Task: estimate the RPBE//rev-vdW-DF2 result for CH<sub>2</sub>NC(CH<sub>3</sub>)NC on Ru(0001) (remark: the same calculation in rev-vdW-DF2 missed its lab check).
Answer: reaction energy to form it from the gases CH<sub>4</sub>, NH<sub>3</sub> and H<sub>2</sub> 5.92 eV